Computed values

compound & space group & functional & remark & alloy formation enthalpy from the Fm$\bar{3}$m parent compounds TiC and TiN [meV atom⁻¹] \\
\hline
cubic Ti$_4$C$_3$N & #221 & revPBE & doubtful: it includes the strain energy of another functional's geometry & -32.39 \\